1. reaction Ir(C2H4)2(Cp)* + O* → Ir(cyclo[CCHCHCHCH])(C2H4)2* + OH* on Ir(211): r2SCAN+rVV10//rev-vdW-DF2 (remark: this method puts whole depositions too far uphill; an adsorbate's ring lies on the surface, and has nearly left its metal) reaction energy for separately adsorbed reactants and products -0.53 eV
2. the reaction SiHF* → SiH* + F* on Pt(111): rev-vdW-DF2 (remark: not checked against measurements) reaction energy for separately adsorbed reactants and products 1.59 eV
3. reaction HfCpCl2* → HfCpCl* + Cl* on Si-terminated HfSi(210) (axes b < c < a): r2SCAN+rVV10//rev-vdW-DF2 (remark: this method puts whole depositions too far uphill) reaction energy for separately adsorbed reactants and products 0.49 eV
4. reaction SiHCl3* → SiHCl2* + Cl* on Si-terminated CoSi2(111) precovered with 1.3 iPr-amd per nm², 1.49 nm² cell, iPr-amd: N,N'-diisopropylacetamidinate: rev-vdW-DF2 (remark: not checked against measurements) reaction energy for separately adsorbed reactants and products -1.01 eV
5. MgF2(110) facet, ligand transfer F* + SiHCl(CH3)2 → Cl* + SiHF(CH3)2, which hands Cl to a top Mg atom (originally bonded to 5 F), 1.58 nm² surface cell: HSE06-D3(BJ)//r2SCAN+rVV10 (remark: not checked against measurements; the ligand ends on another atom) reaction energy from the most stable bound state found to the separated products 1.28 eV
6. amorphous ZnSnO3, reaction Sn-O + HF → Sn-F + H-O of one molecule with one Sn-O bond, at one 2.04 Å bond picked as typical, with the attacked Sn bonded to 6 O, and the leaving O to 2 Sn and 1 Zn at angles of 127° and 128° to the bond: r2SCAN+rVV10 (remark: this method missed its lab check on reaction energies; a learned potential made the glass; other bonds change too; the search is unsure in glasses with a metal; the molecule falls apart with no barrier; the attacked bond doesn't fully break; includes a lasting rearrangement of the glass) ΔEr with respect to the isolated gas molecule and the empty glass host (exothermic if < 0) -0.15 eV
7. reaction Mo(HN(CH3)2)(N(CH3)2)3N* → Mo(N(CH3)2)3N* + HN(CH3)2* on Mo/N-terminated β-Mo2N(001): rev-vdW-DF2 (remark: this method puts whole depositions too far uphill) reaction energy for separately adsorbed reactants and products -1.65 eV
8. the reaction SiCl3CH3* → CH3* + SiCl3* on Si-terminated Mo5Si3(110): optB88-vdW//rev-vdW-DF2 (remark: not checked against measurements) reaction energy for separately adsorbed reactants and products -0.55 eV